| Compound | Symmetry | System | Functional | Calculated bandgap energy [eV] | observed |
|---|---|---|---|---|---|
| RuCo3Ge3Si | R3, #146 | - | MGGAC | 0.00 | - |
| Sr2CdBi2 | Cmc21 | on the lattice of Sr2MgBi2 | HSE06 | 0.48 | - |
| Zn2Cd2SSe2Te | Amm2, #38 | - | B1WC | 1.26 | - |
| CrPt4Ni3 | I4/mmm, #139 | ε = -3.6% along [001], all other strain components zero | TM | 0.00 | - |
| ordered Sn0.125Ge0.8125Si0.0625 | P3m1, #156 | - | vdW-DF3-opt1 | 0.00 | - |
| SrY2S4 | P2/m | - | HSE12s | 2.56 | SrY2S4 (orthorhombic, Pnma): band gap = 3.1 eV |
| Na3AuTe2 | I4_132, #214 | - | GLLB-SC | 3.83 | - |
| Ba2SrO3 | C2/m | C2 order | r2SCANh | 3.47 | - |